Q: What does r2SCAN+U give for trigonal UCr₂O₆ (P3̄1m) (at 300 K)?
A: The lattice thermal conductivity κL in the a direction is 25 W m⁻¹ K⁻¹, the lattice contribution to the b-axis thermal conductivity is 25 W m⁻¹ K⁻¹ and the phonon thermal conductivity parallel to c is 27 W m⁻¹ K⁻¹.

Q: What does DFT-r2SCAN give for KEuPdO3 (C2/m) (at 300 K)?
A: The frequency ω at which the normalized cumulative κL of 100 nm grains reaches 50% is 64 cm^-1 and the frequency ω at which the normalized cumulative κL of 100 nm grains reaches 90% is 193 cm^-1.

Q: What does r2SCAN+rVV10 give for 1T-PtS₂ (P3̄m1)?
A: The E_form is -0.44 eV per atom.
Measurements on PtS2 (P-3m1) find a formation enthalpy of -26.64 kcal/mol (298 K).

Task: estimate the r2SCAN + SOC result for hole-type charge carriers in rhombohedral InScSe₂ (R3̄m) (remark: The undoped crystal's own electrons and holes change the coefficient by 10 μV/K or more up to 10¹⁹ per cm³ at 600 K and up to 10¹⁹ at 900 K, and the second set's often at heavier doping and lower temperature too. Those values hang on the gap, and on giving electrons and holes the same relaxation time. r2SCAN usually makes a gap too narrow. HSE06 gives these bands a gap of 0.44 eV).
Answer: maximum PF/τ at 300 K 2.5 ×10¹⁰ W/(m K² s), maximum PF/τ at 600 K 6.4 ×10¹⁰ W/(m K² s) and maximum PF/τ at 900 K 11 ×10¹⁰ W/(m K² s)

Task: estimate the HSE06 + SOC result for free carriers (electrons) in cubic WMgSr₂O₆ (Fm3̄m).
Answer: thermopower at 900 K for a doping level of 1e+18 cm⁻³ -808 μV K⁻¹, thermopower at 900 K for a doping level of 1e+19 cm⁻³ -609 μV K⁻¹, thermopower at 900 K for a doping level of 1e+20 cm⁻³ -411 μV K⁻¹ and thermopower at 900 K for a doping level of 1e+21 cm⁻³ -212 μV K⁻¹

Task: estimate the DFT-r2SCAN result for cubic Al₃GaP₄ (P4̄3m).
Answer: Fröhlich binding energy for holes 20 meV and Fröhlich binding energy for electrons 20 meV

Q: What does r2SCAN + SOC give for holes in Mg6SeS5 (C2/m)?
A: The thermopower at 600 K for a doping level of 1e+18 cm⁻³ is 717 μV K⁻¹, the thermopower at 600 K for a doping level of 1e+19 cm⁻³ is 519 μV K⁻¹, the thermopower at 600 K for a doping level of 1e+20 cm⁻³ is 325 μV K⁻¹ and the thermopower at 600 K for a doping level of 1e+21 cm⁻³ is 151 μV K⁻¹.

Q: What does DFT-r2SCAN give for hexagonal V₃Ca₅O₁₃ (P6₃/m)?
A: The shortest V–O bond length is 1.70 angstrom and the shortest Ca–O bond length is 2.32 angstrom.

Task: estimate the DFT-r2SCAN result for tetragonal LaHO (P4/nmm).
Answer: average self-force constant of La 186 N/m, average self-force constant of O 113 N/m and average self-force constant of H 46 N/m

Task: estimate the r2SCAN and r2SCAN+rVV10 result for triclinic SnAg₂BaSe₃S (P1).
Answer: high-frequency dielectric constant 6.91, ε_ion 5.61, index of refraction 2.63, Δn 0.286, below-gap reflectance 0.201 and optical polarizability 34.2 Å³ per formula unit

Q: What does r2SCAN+U and HSE06 give for tetragonal MoSb₄O₁₂ (I4/mmm)?
A: The static dielectric constant κ is 12.0.

Task: estimate the DFT-r2SCAN result for Sr6CaSn(BO3)6 (R-3).
Answer: average self-force constant of Sr 114 N/m, average self-force constant of Ca 139 N/m, average self-force constant of Sn 466 N/m, average self-force constant of B 616 N/m and average self-force constant of O 304 N/m

Q: What does DFT-r2SCAN give for trigonal CuMgYP₂ (P3m1)?
A: The formation energy relative to the convex hull is 0.0 meV atom⁻¹, the cohesion energy is 4.36 eV per atom and the density is 4.19 g/cm³.

Task: estimate the DFT-r2SCAN result for G-type La₂Si₂O₇.
Answer: F_vib(50 K) 79 meV atom⁻¹, F_vib(100 K) 78 meV atom⁻¹, F_vib(200 K) 68 meV atom⁻¹, F_vib(298 K) 51 meV atom⁻¹, F_vib(600 K) -33 meV atom⁻¹ and F_vib(1000 K) -197 meV atom⁻¹

Task: estimate the DFT-r2SCAN result for monoclinic Zn₂BO₄H (P2₁).
Answer: constant-volume specific heat capacity at 298 K 0.606 kJ/(kg K)

Q: What does DFT-r2SCAN give for ErNbO4 (C2/c) (at 300 K)?
A: The a-axis lattice thermal conductivity of a single 100 nm grain is 4.0 W m⁻¹ K⁻¹, the b-axis lattice thermal conductivity of a single 100 nm grain is 3.1 W m⁻¹ K⁻¹ and the intragrain lattice thermal conductivity along c for a grain size of 100 nm is 4.1 W m⁻¹ K⁻¹.

Q: What does r2SCAN and r2SCAN+rVV10 give for CuGa4AlTe8 (P-42m)?
A: The high-frequency dielectric constant is 10.2, the ε_ion is 2.49, the index of refraction is 3.20, the Δn is 0.054, the below-gap reflectance is 0.274 and the optical polarizability is 75.2 Å³ per formula unit.

Task: estimate the r2SCAN+rVV10 result for tetragonal TeO₂F₂ (P4/mmm) (remark: has imaginary modes; without LO-TO splitting).
Answer: highest Γ-point phonon frequency 880 cm^-1

Task: estimate the r2SCAN + SOC result for free carriers (electrons) in monoclinic Bi₂Ba₂S₅ (C2/m) (remark: The undoped crystal's own electrons and holes change the coefficient by 10 μV/K or more up to 10¹⁸ per cm³ at 900 K, and the second set's often at heavier doping and lower temperature too. Those values hang on the gap, and on giving electrons and holes the same relaxation time. r2SCAN usually makes a gap too narrow. HSE06 gives these bands a gap of 1.28 eV).
Answer: thermopower at 900 K for a doping level of 1e+18 cm⁻³ -552 μV K⁻¹, thermopower at 900 K for a doping level of 1e+19 cm⁻³ -476 μV K⁻¹, thermopower at 900 K for a doping level of 1e+20 cm⁻³ -286 μV K⁻¹ and thermopower at 900 K for a doping level of 1e+21 cm⁻³ -112 μV K⁻¹

Q: What does r2SCAN + SOC give for free carriers (electrons) in monoclinic CsLiSO₃·2H₂O (Cm)?
A: The thermopower at 300 K for a doping level of 1e+18 cm⁻³ is -593 μV K⁻¹, the thermopower at 300 K for a doping level of 1e+19 cm⁻³ is -396 μV K⁻¹, the thermopower at 300 K for a doping level of 1e+20 cm⁻³ is -207 μV K⁻¹ and the thermopower at 300 K for a doping level of 1e+21 cm⁻³ is -73 μV K⁻¹.

Q: What does DFT-r2SCAN give for SrRuB (P4/nmm)?
A: The electron–phonon coupling constant λ is 0.34, the share of the total EPC constant due to the three lowest-frequency phonon branches is 12 %, the superconducting Tc is 0.00 K, the anisotropic Tc is 0.81 K, the electronic heat capacity coefficient renormalised by electron-phonon coupling is 5.3 mJ/(K² mol of formula units) and the total DOS at the Fermi level (both spins) is 0.56 per eV per atom.

Q: What does HSE06 + SOC give for free carriers (electrons) in tetragonal ThNCl (P4/nmm)?
A: The thermopower at 600 K for a doping level of 1e+18 cm⁻³ is -521 μV K⁻¹, the thermopower at 600 K for a doping level of 1e+19 cm⁻³ is -325 μV K⁻¹ and the thermopower at 600 K for a doping level of 1e+20 cm⁻³ is -145 μV K⁻¹.

Q: What does DFT-r2SCAN give for tetragonal TaNdNaKO₅ (P4/nmm)?
A: The u_rms,∥c(Ta, 298 K) is 0.066 angstrom, the 298 K rms displacement ⟨u_⊥c²⟩^(1/2) of tantalum atoms is 0.069 angstrom, the u_rms,∥c(O, 298 K) is 0.110 angstrom and the 298 K rms displacement ⟨u_⊥c²⟩^(1/2) of oxygen atoms is 0.091 angstrom.

Q: What does r2SCAN + SOC give for hole-type charge carriers in orthorhombic Zn₃CaO₄ (Amm2)?
A: The thermopower at 300 K for a doping level of 1e+18 cm⁻³ is 680 μV K⁻¹, the thermopower at 300 K for a doping level of 1e+19 cm⁻³ is 482 μV K⁻¹, the thermopower at 300 K for a doping level of 1e+20 cm⁻³ is 290 μV K⁻¹ and the thermopower at 300 K for a doping level of 1e+21 cm⁻³ is 126 μV K⁻¹.

Q: What does DFT-r2SCAN give for Ag4HgGe2S7 (Cc)?
A: The shortest Ge–S bond length is 2.18 angstrom, the shortest Ag–S bond length is 2.48 angstrom and the shortest Hg–S bond length is 2.50 angstrom.

Q: What does r2SCAN+rVV10 and r2SCAN give for monoclinic SnCa₄Se₅ (C2/m)?
A: The position of the strongest infrared absorption band is 183 cm^-1, the integrated molar absorption coefficient of the strongest IR band is 812 km/mol, the total integrated IR intensity is 3384 km/mol and the highest longitudinal-optic (LO) polar mode frequency is 256 cm^-1.

Task: estimate the r2SCAN+U result for rhombohedral CoMgLa₂O₆ (R3̄).
Answer: E_form -2.88 eV per atom

Task: estimate the r2SCAN+rVV10 result for β-SeO₂ (at 300 K).
Answer: lattice thermal conductivity 1.9 W m⁻¹ K⁻¹, monoisotopic lattice thermal conductivity 1.9 W m⁻¹ K⁻¹, phonon thermal conductivity κph in grains of size 100 nm 1.7 W m⁻¹ K⁻¹, lattice component of thermal diffusivity 0.83 mm²/s, isochoric heat capacity Cv 2.26 MJ/(m³ K) and heat-capacity-weighted anharmonic linewidth (% of frequency) 4.1

Q: What does r2SCAN+rVV10 give for BaSnSeS (P63mc) (remark: without LO-TO splitting)?
A: The highest Γ-point phonon frequency is 334 cm^-1.

Task: estimate the r2SCAN + SOC result for free carriers (electrons) in monoclinic Hf₃N₄ (C2/m).
Answer: thermopower at 600 K for a doping level of 1e+18 cm⁻³ -588 μV K⁻¹, thermopower at 600 K for a doping level of 1e+19 cm⁻³ -390 μV K⁻¹, thermopower at 600 K for a doping level of 1e+20 cm⁻³ -198 μV K⁻¹ and thermopower at 600 K for a doping level of 1e+21 cm⁻³ -55 μV K⁻¹

Q: What does DFT-r2SCAN give for orthorhombic MoBi₂O₆ (Pca2₁)?
A: The static dielectric constant κ is 40.2.

Q: What does PBEsol + SOC give for hexagonal SnPt₂Si₂ (P6₃/mmc)?
A: The intraband plasma frequency Ωp is 5.5 eV, the vF,rms is 0.85 ×10⁶ m/s, the ω_log is 13 meV, the Allen–Dynes root-mean-square phonon frequency ω2 is 20 meV, the EPC constant λ × second moment of the phonon energy ⟨ω²⟩ is 150 meV² and the λ-weighted median phonon energy is 10 meV.